Computed values

Compound  System  Theory  Remark  Result
MoCl/β-Mo2N(001) (mixed Mo/N termination)  -  optB88-vdW//rev-vdW-DF2  the same calculation in rev-vdW-DF2 missed its lab check  formation energy (reference species: Mo(s), HCl(g), H2(g)) -0.48 eV
COOH adsorbed on Mo(111)  -  RPBE//rev-vdW-DF2  the same calculation in rev-vdW-DF2 missed its lab check  formation energy relative to H2O(g), CH4(g) and H2(g) 1.34 eV
adsorbed CoCl on the Si-terminated (111) surface of CoSi2 at a preadsorbed Si coverage of 16.1 atoms nm⁻²  in-plane cell area 1.12 nm²  rev-vdW-DF2  this method missed its lab check on clean surfaces  formation energy (reference species: Co(s), HCl(g), H2(g)) -0.86 eV; change in adsorption energy relative to the clean surface (positive = weaker binding) 0.31 eV
Ru(cyclo[CCHCHCHCHCH])(tmm) adsorbed on Ru(0001)  tmm: trimethylenemethane  rev-vdW-DF2  this method missed its lab check  formation energy (reference species: Ru(s), CH4(g), H2(g)) 7.95 eV
CH3NHC adsorbed on Al/Co-terminated CoAl(110)  -  RPBE//rev-vdW-DF2  the same calculation in rev-vdW-DF2 missed its lab check  formation energy relative to CH4(g), NH3(g) and H2(g) 2.23 eV
SiF2N(CH3)2 surface species on tetragonal MoSi2(110) with Mo and Si in the outermost layer  -  optB88-vdW//rev-vdW-DF2  the same calculation in rev-vdW-DF2 missed its lab check  formation energy with respect to gaseous CH4, NH3, SiH4, HF and H2 -2.93 eV
substitutional Si at the C site near the interface between SiO2 and the polar faces of 4H-SiC  5.8 Å into the 4H-SiC from interface 2, the C face, (000-1), of 4H-SiC against SiO2, at a site bonded to 4 Si, Fermi level at the VBM of 4H-SiC, against Si and graphite  HISS  one site in one model; not checked against measurements  E_form(q = +2) 4.12 eV; E_form(q = +1) 3.89 eV; E_form(q = 0) 4.35 eV
an O vacancy holding one H in amorphous Ga-Zn oxide (Ga:Zn = 1:1)  mean over 4 sites with 2 Ga + 2 Zn around the site, Fermi level at the conduction band minimum, against ½O2 and ½H2  HSE06  a learned potential made the glass; not checked against measurements; some of its traps are shallow in r2SCAN, and may ionise in a larger cell  E_form, charge state -1 4.43 eV
IrI2* on Al/Ir-terminated IrAl(110)  -  RPBE//rev-vdW-DF2  the same calculation in rev-vdW-DF2 missed its lab check  formation energy (reference species: Ir(s), HI(g), H2(g)) -1.66 eV
interstitial Cl in amorphous In-Ga oxide (In:Ga = 2:1)  at a site where it rests at charge -1 as a chloride ion, with Cl bonded to In at 2.44 Å, In at 2.74 Å, Fermi level at the conduction band minimum, against ½Cl2  HSE06  a learned potential made the glass; not checked against measurements; one site in one model; includes a lasting rearrangement of the glass  E_form, charge state -1 -0.72 eV
CoH(PF3)3 adsorbed on the Co(0001) surface  -  r2SCAN+rVV10//rev-vdW-DF2  the same calculation in rev-vdW-DF2 missed its lab check; some starts fell apart, so it may be short-lived  formation energy w.r.t. Co(s) + HF(g) + PH3(g) + H2(g) -8.37 eV
CH3CCH2 on Si-terminated NiSi2(111)  -  rev-vdW-DF2  this method missed its lab check  reaction energy of formation from gaseous CH4 and gaseous H2 2.38 eV
N on O's site in amorphous In-Ga-Zn oxide (In:Ga:Zn = 1:2:1)  at an O site originally bonded to Ga at 1.84 Å, Ga at 1.93 Å, In at 2.10 Å, Zn at 2.30 Å, Fermi level at the conduction band minimum, against ½N2 and ½O2  r2SCAN  a learned potential made the glass; not checked against measurements, and a related check on crystals missed; a single hole may be bound too weakly; one site in one model  E_form, charge state 0 4.60 eV
V_O near the SiO2/Si(001) interface, model 3  0.3 Å into the Si from interface 1, at a site bonded to 2 Si, Fermi level at the VBM of Si, against O2 molecules  HISS  one site in one model; not checked against measurements  E_form(q = 0) 5.38 eV
fluorine substituting for oxygen in amorphous indium zinc oxide with In:Zn = 5:1  fourfold oxygen site, In–O bonds of 2.08, 2.17, 2.28 and 2.29 Å before substitution, εF at the CBM, ½F2 and ½O2 as references  HSE06 (relaxed in HSE06)  a learned potential made the glass; not checked against measurements; one site in one model; in a larger cell the conduction band may take its electrons  E_form, charge state -1 -0.24 eV
CH3C on the γ-TiAl(110) surface terminated by Al  -  RPBE//rev-vdW-DF2  the same calculation in rev-vdW-DF2 missed its lab check  reaction energy of formation from gaseous CH4 and gaseous H2 2.18 eV
Ti(HCl)(NH2)Cp adsorbed on N/Ti-terminated TiN(100)  -  rev-vdW-DF2  this method missed its lab check; some starts fell apart, so it may be short-lived  formation energy (reference states: Ti(s), CH4(g), HCl(g), NH3(g), H2(g)) 4.52 eV
CCHCHC(O)CHC adsorbed on the Rh(111) surface  -  rev-vdW-DF2  this method missed its lab check  formation energy relative to CH4(g), H2O(g) and H2(g) 6.71 eV
Pt(CH3)3Cp adsorbed on Si-terminated PtSi(011) (axes b < a < c)  -  optB88-vdW//rev-vdW-DF2  the same calculation in rev-vdW-DF2 missed its lab check  formation energy (against Pt(CH3)3Cp(g)) -0.91 eV; formation energy (reference species: Pt(s), CH4(g), H2(g)) 8.39 eV
SiN* on Co/Si-terminated CoSi(100)  -  RPBE//rev-vdW-DF2  the same calculation in rev-vdW-DF2 missed its lab check  formation energy relative to NH3(g), SiH4(g) and H2(g) 0.64 eV
amorphous Ga2O3 containing an O_i defect  site relaxing to a peroxide at q = 0, d(O–Ga) = 1.95, 1.97 Å on the first O and 1.91, 2.03 Å on the second, EF = E_CBM, μ_O = ½E(O2)  r2SCAN  a learned potential made the glass; not checked against measurements, and a related check on crystals missed; one site in one model  E_form, charge state 0 0.87 eV; E_form, charge state -2 -2.01 eV
interstitial F in amorphous In-Ga-Zn oxide (In:Ga:Zn = 4:2:3)  at a site where it rests at charge -1 as a fluoride ion, with F bonded to In at 2.23 Å, In at 2.25 Å, Zn at 2.49 Å, Fermi level at the conduction band minimum, against ½F2  DD-PBE0  a learned potential made the glass; not checked against measurements; one site in one model  E_form, charge state -1 -2.80 eV
Zn(acac) adsorbed on Ir(111)  acac: acetylacetonate  rev-vdW-DF2  this method missed its lab check  formation energy w.r.t. Zn(s) + CH4(g) + H2O(g) + H2(g) 3.35 eV
N_O in a-InGaZnO4 (cooling rate 3 K/ps)  on the oxygen site formerly bound to gallium at 1.85 Å, zinc at 1.97 and 2.14 Å and indium at 2.21 Å, Fermi energy at the conduction band edge, with respect to ½N2 and ½O2  DD-PBE0  a learned potential made the glass; not checked against measurements, and a related check on crystals missed; one site in one model  E_form, charge state -1 3.34 eV